| Compound | Case | Functional | Remark | Adsorption energy (negative if bound) [eV] |
|---|---|---|---|---|
| adsorbed HCl on clean In0.5Ga0.5As(110) | undissociated, 0.69 molecules/nm² | HSE06-D3//r2SCAN+rVV10 | the same calculation in r2SCAN+rVV10 missed its lab check; the alloy is an ordered stand-in; at best metastable, as a reacted form is lower in r2SCAN+rVV10 | -0.55 |